Calculations on Na$_{2}$MgCo$_{3}$O$_{8}$ [#12] with r2SCAN+U yield a computed least direct gap of 1.81 eV.
Calculations on CsPbBr$_{2}$Cl [#63] with r2SCAN+rVV10 yield a nearest neighbours (Pb–Cl) of 2.88 Å, a nearest neighbours (Pb–Br) of 3.05 Å and a nearest neighbours (Cs–Cl) of 3.46 Å.